Calculated properties

According to r2SCAN, Ag_i in amorphous Ru₅₀Zr₅₀ (relaxation started from the biggest holes in the network, averaged over sites) (remark: a learned potential made the glass) has a Bader charge of Ag at its equilibrium site of -0.94 e, a volume of the Bader basin of Ag at its resting site of 21.0 Å3, an Ag magnetic moment at the energy minimum of 0 μ_B and a minimum interatomic distance to Ag at its resting site of 2.69 angstrom.

At the r2SCAN level, an added Ag atom in a-SiBCN (8% H) (q = +1, average of the lowest-energy sites of the cells) (remark: the glass is a bond-switching model; the guest binds to a flaw of the glass in some cells) shows a QTAIM charge of Ag of 0.50 e and a net spin moment of 0.0 μ_B.